## Ni$_{2}$Al$_{3}$ (space group P$\bar{3}$m1, trigonal), off-stoichiometric, +0.2 at.% Al
RPBE + transition-state theory with r2SCAN vibrations results
remark: the same calculation in r2SCAN missed its lab check on diffusion in compounds; leaves out a mechanism that could be faster; a lower path may exist
Arrhenius activation energy at 300 °C of the net-transport (not tracer) diffusivity of Ni (along c): 2.72 eV
log10 of the net-transport (not tracer) diffusivity of Ni in cm²/s at 100 °C (along c): -38.9
log10 of the net-transport (not tracer) diffusivity of Ni in cm²/s at 300 °C (along c): -26.2
log10 of the net-transport (not tracer) diffusivity of Ni in cm²/s at 400 °C (along c): -22.6

## NiSi (nickel monosilicide) (space group Pnma, orthorhombic), off-stoichiometric, +0.2 at.% Si
r2SCAN + transition-state theory with r2SCAN vibrations results
remark: this method missed its lab check on diffusion in compounds; a lower path may exist
Arrhenius activation energy at 300 °C of the net-transport (not tracer) diffusivity of Ni (along a): 2.24 eV
log10 of the net-transport (not tracer) diffusivity of Ni in cm²/s at 100 °C (along a): -34.4
log10 of the net-transport (not tracer) diffusivity of Ni in cm²/s at 300 °C (along a): -23.7
log10 of the net-transport (not tracer) diffusivity of Ni in cm²/s at 400 °C (along a): -20.8
prefactor of the net-transport (not tracer) diffusivity of Ni (along a): 9e-05 cm²/s
activation volume of the net-transport (not tracer) diffusivity of Ni (along a): 0.42 atomic volumes

## Al3Ni (space group Pnma), 0.2 at.% excess Ni
r2SCAN + transition-state theory with r2SCAN vibrations results
remark: this method missed its lab check on diffusion in compounds; leaves out a mechanism that could be faster; a lower path may exist
Arrhenius activation energy at 300 °C of the net-transport (not tracer) diffusivity of Ni (along b): 1.16 eV
log10 of the net-transport (not tracer) diffusivity of Ni in cm²/s at 100 °C (along b): -19.4
log10 of the net-transport (not tracer) diffusivity of Ni in cm²/s at 300 °C (along b): -13.9
log10 of the net-transport (not tracer) diffusivity of Ni in cm²/s at 400 °C (along b): -12.4
prefactor of the net-transport (not tracer) diffusivity of Ni (along b): 0.0002 cm²/s
activation volume of the net-transport (not tracer) diffusivity of Ni (along b): 0.14 atomic volumes